trigonal Ta3Ru2CN4 (space group No. 156) was studied in BEEF-vdW, where its electronic DOS in a window of about ±0.2 eV centered on the Fermi energy equals 0.728 states/eV per atom.